First-principles data

1. ruthenium aluminide in Pm-3m, Al randomly substituted for Ru, c = 11.8/100 per lattice site, or 24% relative to Ru sites only: LDA on PBEsol geometries density of states at the Fermi level 0.33 states/(eV atom)